{"formula": "BaCaS2", "sg": "R-3m", "xc": "r2SCAN+rVV10", "constant-volume specific heat (Cv, 298 K) [J/g·K]": 0.390}
{"formula": "Bi2SiO5", "sg": "Cmc21", "case": "electrons", "xc": "HSE06 + SOC", "Seebeck coefficient at 300 K and a carrier concentration of 1e+18 cm⁻³ [μV K⁻¹]": -485, "Seebeck coefficient at 300 K and a carrier concentration of 1e+19 cm⁻³ [μV K⁻¹]": -289, "Seebeck coefficient at 300 K and a carrier concentration of 1e+20 cm⁻³ [μV K⁻¹]": -112, "Seebeck coefficient at 300 K and a carrier concentration of 1e+21 cm⁻³ [μV K⁻¹]": -17}